{"formula": "Mo(110) (clean surface)", "case": "reaction InCp → In* + C5H5* (InCp = (cyclopentadienyl)indium) at a full inhibitor layer of aniline (bound by aniline → C6H6N* + ½ H2; 2.6 per nm²), less one molecule per cell,, 1.54 nm² surface unit cell", "xc": "rev-vdW-DF2//r2SCAN+rVV10", "remark": "not checked against measurements", "ETS relative to the separated reactants [eV]": -1.21, "activation energy from the adsorbed state [eV]": 0.47, "shift of the transition-state energy by the inhibitor, inhibited less uninhibited surface, each at its best site [eV]": 1.09, "reaction energy before product desorption, relative to the separated reactants [eV]": -1.77}
{"formula": "TiN(100) (clean surface)", "case": "reaction Ru(acac)2(CO)2 → C12H13O6Ru* + H* (by C-H scission, with the H going to the surface's N; Ru(acac)2(CO)2 = bis(acetylacetonato)dicarbonylruthenium) at a full inhibitor layer of butanethiol (bound by BuSH → C4H9S* + ½ H2; 5.6 per nm²), less one molecule per cell,, 1.78 nm² surface unit cell", "xc": "optB88-vdW//r2SCAN+rVV10", "remark": "not checked against measurements; from a constrained structure, not a true saddle; the reference layer relaxed to a lower form", "ETS relative to the separated reactants [eV]": 4.11, "shift of the transition-state energy by the inhibitor, inhibited less uninhibited surface, each at its best site [eV]": 6.00}
{"formula": "W(110) (clean surface)", "case": "reaction [C2H5O]* + Mo(cht)(CO)3 → [C2H5O]Mo(cht)(CO)2* + CO (Mo(cht)(CO)3 = tricarbonyl(cycloheptatriene)molybdenum) at a full inhibitor layer of ethanol (bound by EtOH → C2H5O* + ½ H2; 6.7 per nm²), less one molecule per cell,, cell footprint 1.48 nm², gas pressure set to 10 Pa", "xc": "transition-state theory on r2SCAN+rVV10", "remark": "not checked against measurements; a spectator ligand has slipped on or left its metal; from a constrained structure, not a true saddle; other bonds change too; the reference layer relaxed to a lower form; the separated products may be too high; the top is only an upper limit; the top may be a constrained point on the way into the layer; with estimated vibrations", "log10 of net reaction events per site per second at 150 °C, disregarding competing reactions": -14.8, "log10 of net reaction events per site per second at 250 °C, disregarding competing reactions": -12.8, "log10 of net reaction events per site per second at 350 °C, disregarding competing reactions": -11.4}
{"formula": "(2×1) O adlayer at half-monolayer coverage in the threefold hollows of Mo(110), against amorphous HfO₂ with an OH density of 6.7 nm⁻²", "case": "initial uptake of MoO2Cl2 with no inhibitor, precursor pressure of 10 Pa", "xc": "transition-state theory on rev-vdW-DF2//r2SCAN+rVV10 (no better than guessing on published processes)", "remark": "this method missed its lab check on sticking probabilities; first steps on ideal surfaces, not a film's selectivity; one patch of a glass that a learned potential made; the limits are for a further step that takes 1 s or no time; this approach missed its lab check on selectivity; uptake on O-covered Mo may be too high", "lower limit of the log₁₀ uptake-rate ratio, O-covered Mo to HfO₂, at 550 °C": -3.1, "upper limit of log10 of the uptake rate on oxygen-covered molybdenum over that on HfO₂ at 550 °C": 0.4}
{"formula": "amorphous Al₂O₃ with 7.2 OH per nm², carrying the product of O-H* + MoOF₄ → O-MoOF₃* + HF", "case": "reaction MoOF3* + H2 → MoHF3(OH)*, 1.11 nm² surface unit cell", "xc": "ωB97M-V//r2SCAN+rVV10", "remark": "not checked against measurements; a lower path may exist; one patch of a glass that a learned potential made; the slab has a lower form", "activation energy from the adsorbed state [eV]": 2.26, "ETS relative to the separated reactants [eV]": 2.14}
{"formula": "amorphous Si₃N₄ with surface densities of 4.3 NH₂ and 4.3 NH per nm²", "case": "reaction [C8H17O3P]H* + Ru(EtCp)2 → [C8H17O3P]Ru(EtCp)* + EtCpH (Ru(EtCp)2 = bis(ethylcyclopentadienyl)ruthenium) at a full inhibitor layer of octylphosphonic acid (bound by OctPO3H2 + NH2* → PC8H18O3* + NH3; 4.3 per nm²), 1.16 nm² surface unit cell", "xc": "r2SCAN+rVV10", "remark": "not checked against measurements; from a constrained structure, not a true saddle; its edge-sharing tetrahedra may be unusually reactive; one patch of a glass that a learned potential made; the slab has a lower form", "ETS relative to the separated reactants [eV]": 7.06, "activation energy from the adsorbed state [eV]": 7.68}
{"formula": "Ru(0001) (clean surface)", "case": "reaction HfCl4 → HfCl3* + Cl* at a full inhibitor layer of acetone (bound by acetone → C3H5O* + ½ H2; 4.4 per nm²), less one molecule per cell,, 1.57 nm² surface unit cell", "xc": "rev-vdW-DF2//r2SCAN+rVV10", "remark": "not checked against measurements; the inhibitors move aside, over an unknown barrier", "reaction energy before product desorption, relative to the separated reactants [eV]": -1.33}
{"formula": "SiOCH model surface of methylated a-SiO₂ (2.8 Si-CH₃/nm², 1.4 OH/nm²)", "case": "reaction O-H* + Co(iPr-amd)2 → O-Co(iPr-amd)* + HiPr-amd (Co(iPr-amd)2 = bis(N,N'-diisopropylacetamidinato)cobalt), cell footprint 1.45 nm², gas pressure set to 10 Pa", "xc": "transition-state theory on ωB97M-V//r2SCAN+rVV10", "remark": "r2SCAN+rVV10 missed its lab check on sticking probabilities; one patch of a glass that a learned potential made; the slab may have a lower form", "Arrhenius activation energy referenced to the adsorbed state at 250 °C [eV]": 0.12, "decadic logarithm of the rate coefficient in s⁻¹ for reaction out of the adsorbed state at 250 °C": 10.6, "base-10 logarithm of the reverse rate coefficient in s⁻¹ at 250 °C": 6.1, "decadic logarithm of the reaction probability per incident molecule at 250 °C": -0.1}
{"formula": "wurtzite CoO(0001) with 5.7 bridging OH per nm² (a model of cobalt's native oxide), carrying the product of O-H* + Mo(NtBu)2(NMe2)2 → O-Mo(NtBu)2(NMe2)* + HNMe2", "case": "H2 adsorbed, 1.40 nm² surface unit cell", "xc": "HSE06-D3(BJ)//r2SCAN+rVV10", "remark": "not checked against measurements; the reference surface relaxed to a lower form", "adsorption energy of the intact molecule, negative when bound [eV]": -0.08}
{"formula": "clean a-HfO₂ surface", "case": "reaction [C6H5N]H* + Hf(NMe2)4 → [C6H5N]Hf(NMe2)3* + HNMe2 (Hf(NMe2)4 = tetrakis(dimethylamido)hafnium) at a full inhibitor layer of aniline (bound by aniline → C6H6N* + H*; 1.7 per nm²), cell footprint 1.19 nm², gas pressure set to 10 Pa", "xc": "transition-state theory on r2SCAN+rVV10", "remark": "not checked against measurements; one patch of a glass that a learned potential made; with estimated vibrations", "Arrhenius activation energy referenced to the adsorbed state at 250 °C [eV]": 2.02, "base-10 logarithm of the Arrhenius A factor for reaction from the adsorbed precursor state in s⁻¹ at 250 °C": 13.1, "decadic logarithm of the rate coefficient in s⁻¹ for reaction out of the adsorbed state at 250 °C": -6.4, "base-10 logarithm of the reverse rate coefficient in s⁻¹ at 250 °C": 4.8, "decadic logarithm of the reaction probability per incident molecule at 250 °C": -13.0}
{"formula": "amorphous WO₃ with an OH density of 4.1 nm⁻², as a model of native W oxide", "case": "H2 adsorbed on a full inhibitor layer of butylphosphonic acid (bound by BuPO3H2 + OH* → PC4H10O3* + H2O; 1.4 per nm²), 1.46 nm² surface unit cell", "xc": "r2SCAN+rVV10", "remark": "this method missed its lab check on layers' densities and losses; one patch of a glass that a learned potential made", "adsorption energy of the intact molecule, negative when bound [eV]": -0.10}
{"formula": "4H-SiC(0001):H (one Si–H bond per topmost Si)", "case": "reaction Si-H* + Hf(NEtMe)4 → Si-NEtMe* + HfH(NEtMe)3 (Hf(NEtMe)4 = tetrakis(ethylmethylamido)hafnium), 1.56 nm² surface unit cell", "xc": "HSE06-D3(BJ)//r2SCAN+rVV10", "remark": "not checked against measurements; on the hexagonally stacked one of this polytype's two terraces", "ΔE_rxn (separated reactants → separated products) [eV]": 0.70}